{"formula": "GaIn2AlP3Sb", "sg": "Pm", "case": "(001)-plane biaxial strain: +1.6%, cell clamped out of plane", "xc": "B3LYP", "computed band gap [eV]": 1.39}
{"formula": "HgTi2Br4", "sg": "C2/m", "xc": "rev-vdW-DF2", "computed band gap [eV]": 0.17}